crystal	system	theory	remark	result
bare α-Al2O3(0001)	C atom (in C2H5Zn; bonded to 2 H, C and Zn) of reacted ZnEt2 (split into C2H5Zn (on O) and C2H5 (on Al)), coverage 0.73 per nm²	r2SCAN ΔSCF on r2SCAN+rVV10 geometries	its lab check passed, but had no case like this; other products may be lower	core-level C 1s binding energy (from the vacuum level of the adsorbate-free surface, calibrated to one measured line) 288.81 eV
a-SiO₂ (4.1 Si-CH₃/nm²)	C atom (in C11H20O2; bonded to 3 H and C; one of 6 alike) of reacted 2,2,6,6-tetramethyl-3,5-heptanedione (enol) (turned into C12H23O2 (with CH3 from the slab, on Si)), coverage 0.34 per nm²	r2SCAN ΔSCF on r2SCAN+rVV10 geometries	its lab check passed, but had no case like this; one small patch, and a learned potential made the glass; other products may be lower	core-level C 1s binding energy (from the vacuum level of the adsorbate-free surface, calibrated to one measured line) 289.29 eV
p(2×1)-O/Mo(110) (0.5 ML, threefold hollow)	C atom (in C6H15O3Si; bonded to 2 H, O and C; one of 3 alike) of reacted Si(OEt)4 (split into C6H15O3Si (on Mo and O) and C2H5O (on Mo)), coverage 0.89 per nm²	RPBE ΔSCF on r2SCAN+rVV10 geometries	its lab check passed, but had no case like this; other products may be lower; the hole is probably overscreened in this small cell	core-level C 1s binding energy (from the Fermi level, calibrated to one measured line) 286.74 eV
amorphous HfO₂ with 6.7 F atoms/nm²	C atom (bonded to 2 C and N) of intact adsorbed aniline, coverage 0.84 per nm²	PBEsol ΔSCF on r2SCAN+rVV10 geometries	its lab check passed, but had no case like this; one small patch, and a learned potential made the glass; the surface is metastable, as it has a lower form	core-level C 1s binding energy (from the vacuum level of the adsorbate-free surface, calibrated to one measured line) 292.06 eV
Si(111) with a full monolayer of Cl, one bound to each top Si atom	C atom (in C2H6In; bonded to 3 H and In; one of 2 alike) of reacted InMe3 (split into C2H6ClIn (with Cl from the slab, with no bond to the surface) and CH3 (on Si)), coverage 0.87 per nm²	HSE06 ΔSCF on r2SCAN+rVV10 geometries	its lab check passed, but had no case like this; other products may be lower	core-level C 1s binding energy (from the vacuum level of the adsorbate-free surface, calibrated to one measured line) 288.85 eV
bare Ir(111) slab	C atom (bonded to 2 H, C and S) of intact adsorbed BuSH, coverage 0.98 per nm²	RPBE ΔSCF on r2SCAN+rVV10 geometries	its lab check passed, but had no case like this	core-level C 1s binding energy (from the Fermi level, calibrated to one measured line) 284.80 eV
bare Ru(0001) slab	C atom (bonded to H, 2 C and Hf, and to Ru of the surface; one of 5 alike) of intact adsorbed HfCp2Me2, coverage 0.99 per nm²	PBEsol ΔSCF on r2SCAN+rVV10 geometries	its lab check passed, but had no case like this; at best metastable, as a reacted form is lower	core-level C 1s binding energy (from the Fermi level, calibrated to one measured line) 284.84 eV